Computed values

crystal, case, functional, remark, result
In-Ga-O in the amorphous phase (In:Ga at. ratio 3:1), "O atom (bonded to 1 In and 2 Ga; 2.98 Å from the defect) at an O vacancy (charge +2; the missing O was bonded to 1 In and 2 Ga; nearest metals Ga at 2.0 Å, Ga at 2.1 Å, In at 2.2 Å, Ga at 3.2 Å and In at 3.2 Å)", r²SCAN, "such values missed their lab check; a learned potential made the glass; the sign means little, as η is near 1", nuclear quadrupole coupling constant C_Q of ¹⁷O 4.64 MHz; ηQ 0.93
polar Pca2₁ ZrO2 with cation-site fractions of 6.25% La and 6.25% Ta, "cell relaxed to zero stress, single Zr28La2Ta2O64 SQS, lowest-energy polarization inversion path found with no imposed uniformity, 32 f.u.", HSE06 on r2SCAN+rVV10 geometries, not checked against measurements; its saddle is one of uniform reversal, ferroelectric switching energy barrier 21.8 meV per formula unit
Ge dangling bond backed by two Si and one Ge near the interface of SiO2 on relaxed Si0.5Ge0.5(001), 0.5 Å from interface 2 on the Si0.5Ge0.5 side, r²SCAN, one site in one model; shallow levels aren't counted, lowest-energy charge state over the entire Si0.5Ge0.5 bandgap -1 e
diamond (carbon), "S_C defect, charge state +1, 1 unpaired electron, free-carrier scattering neglected, defect concentration 1 × 10²⁰ cm⁻³", PBEsol (partly with r2SCAN force constants) + T-matrix and Boltzmann transport, "the same calculation in r2SCAN missed its lab check on dopants that give free carriers; leaves out scattering by the defect's spin or reorientation; from a small supercell, whose images affect the defect strongly; the force constants are rough", "thermal conductivity (lattice part, 200 K) 974 W m-1 K-1; thermal conductivity (lattice part, 400 K) 440 W m-1 K-1; thermal conductivity (lattice part, 600 K) 376 W m-1 K-1"
gaseous PCl2(NEtMe)⁺, "doublet, cation of: dichloro(ethylmethylamino)phosphine", ωB97X-D3(BJ), the ion is at best metastable, Hirshfeld charge of the phosphorus atom 0.40 e; Hirshfeld net atomic charge on each chlorine 0.10 e; Hirshfeld fragment charge q(NEtMe) 0.40 e; Hirshfeld spin population ρ_spin(P) 0.38; Hirshfeld atomic spin population of each Cl 0.10; Hirshfeld spin population on the NEtMe ligand 0.40
Ga-Zn-O in the amorphous phase (Ga:Zn at. ratio 1:5), "11 non-hydroxyl O atoms (those within 4 Å of the defect) at interstitial H (charge +1; as a hydroxyl; nearest metals Zn at 2.4 Å, Zn at 2.5 Å, Zn at 2.5 Å, Zn at 2.6 Å and Zn at 2.6 Å)", r²SCAN, "not checked against measurements; a learned potential made the glass; without the cell's charged background, about 0.2 eV higher per unit of positive charge", "average O 1s XPS binding-energy shift (initial-state approximation, referenced to the same atoms without the defect) 0.11 eV"
gas-phase reaction Al(CH3CH(CH2)CH3)2(EtCp) → Al(CH3CH(CH2)CH3)(EtCp)(CH3) + CH3CHCH2, -, r2SCAN+rVV10//PBE0-D3(BJ), "the same calculation in ωB97M-V missed its lab check on main-group barriers; a bond opens before this saddle, over an unknown barrier", "one-step enthalpy of activation, 298 K 159.8 kJ/mol"
an O vacancy with added 2 H near the interface of amorphous SiO2 on amorphous InGaZnO4, 5.6 Å into the amorphous SiO2 from interface 1, HISS, one site in one model; one charge is only metastable; the same calculation in HSE06 missed its lab check, "ε(+2/+1) − E_VBM, a-InGaZnO4 5.00 eV; ε(+2/0) − E_VBM, a-InGaZnO4 4.32 eV; ε(+1/0) − E_VBM, a-InGaZnO4 3.64 eV"